First-principles data

According to r²SCAN, YbAl3(BO3)4 in R32 (at 300 K) has a cubic-to-harmonic force ratio in percent at classical thermal displacements of 12, a 4ph percentage of the scattering rate of heat-carrying modes of 9 and a 100 × κ_C/(κ_P + κ_C) of 12.
According to r²SCAN, double perovskite barium magnesium tungstate in #225 (at 300 K) has a cubic-to-harmonic force ratio in percent at classical thermal displacements of 15, a 4ph percentage of the scattering rate of heat-carrying modes of 6 and a 100 × κ_C/(κ_P + κ_C) of 4.
At the r²SCAN level, zircon-type samarium arsenate (at 300 K) shows a cubic-to-harmonic force ratio in percent at classical thermal displacements of 15, a 4ph percentage of the scattering rate of heat-carrying modes of 5 and a 100 × κ_C/(κ_P + κ_C) of 3.
At the r²SCAN level, BaMgSn in #62 (at 300 K) shows a cubic-to-harmonic force ratio in percent at classical thermal displacements of 19, a 4ph percentage of the scattering rate of heat-carrying modes of 10 and a 100 × κ_C/(κ_P + κ_C) of 4.
According to r²SCAN, ZnGa₄As₄S in #160 (at 600 K) has a cubic-to-harmonic force ratio in percent at classical thermal displacements of 24, a 4ph percentage of the scattering rate of heat-carrying modes of 17 and a 100 × κ_C/(κ_P + κ_C) of 3.
At the r²SCAN level, orthorhombic silver indium sulfide (at 300 K) shows a cubic-to-harmonic force ratio in percent at classical thermal displacements of 24, a 4ph percentage of the scattering rate of heat-carrying modes of 33 and a 100 × κ_C/(κ_P + κ_C) of 11.
At the r²SCAN level, NiSeS in #198 (at 300 K) shows a cubic-to-harmonic force ratio in percent at classical thermal displacements of 16, a 4ph percentage of the scattering rate of heat-carrying modes of 5 and a 100 × κ_C/(κ_P + κ_C) of 2.
At the r²SCAN level, Rb2Si4O9 in P63/m (at 600 K) shows a cubic-to-harmonic force ratio in percent at classical thermal displacements of 19, a 4ph percentage of the scattering rate of heat-carrying modes of 13 and a 100 × κ_C/(κ_P + κ_C) of 29.
According to r²SCAN+rVV10, Cs₆CaS₄ in #186 (at 300 K) has a cubic-to-harmonic force ratio in percent at classical thermal displacements of 27, a 4ph percentage of the scattering rate of heat-carrying modes of 12 and a 100 × κ_C/(κ_P + κ_C) of 23.
At the r²SCAN level, Na₆WO₆ in #148 (at 300 K) shows a cubic-to-harmonic force ratio in percent at classical thermal displacements of 20, a 4ph percentage of the scattering rate of heat-carrying modes of 7 and a 100 × κ_C/(κ_P + κ_C) of 10.
According to r²SCAN, CaGeF₆ in #148 (at 300 K) has a cubic-to-harmonic force ratio in percent at classical thermal displacements of 17, a 4ph percentage of the scattering rate of heat-carrying modes of 31 and a 100 × κ_C/(κ_P + κ_C) of 20.
At the r²SCAN level, Mg₂MnIn₃S₈ in #12 (at 600 K) shows a cubic-to-harmonic force ratio in percent at classical thermal displacements of 27, a 4ph percentage of the scattering rate of heat-carrying modes of 12 and a 100 × κ_C/(κ_P + κ_C) of 16.